Computed values

stannite Cu2ZnSnS4 | r2SCAN | lattice parameter a: 5.404 angstrom | c: 10.85 angstrom | volumetric mass density: 4.604 g/cm3 | average nearest-neighbor distance ⟨dNN⟩: 2.320 angstrom [experimental value: a = 5.427, c = 10.848 Å (kesterite, powder, X-ray diffraction), density 4.567 g/cm³ (kesterite, powder, X-ray density, X-ray diffraction)]
Ag2ZnSnS4 (space group #121) | evGW@r2SCAN | computed band-gap energy: 1.42 eV